DFT results

RuF₅* on CsCl-structured RuSi(110), Ru/Si-terminated, precovered with 10.3 F nm⁻², cell cross-section 0.97 nm^2; r2SCAN+rVV10//rev-vdW-DF2 (remark: the same calculation in rev-vdW-DF2 missed its lab check on clean surfaces; the surface itself rearranges; the layer rearranges into a lower form than its reference; an adsorbed state may be short-lived; the layer has a lower arrangement that the search missed; the search may have missed a lower arrangement of the layer; may include a further rebuilding of the surface; the layer is metastable); adsorption energy, with more negative values meaning stronger binding -5.00 eV
CdI₂-type PbCl₂ antiparallel bilayer on the sliding pathway from AbC AcB to AbC BaC, stacking sequence read from the bottom up, capital letters denote anions; rev-vdW-DF2 (remark: not checked against measurements); FK-model line energy of a shear stacking boundary 0.433 eV/nm; E_DW (tensile wall, FK model) 0.705 eV/nm; Frenkel–Kontorova soliton width for a tensile wall 3.19 nm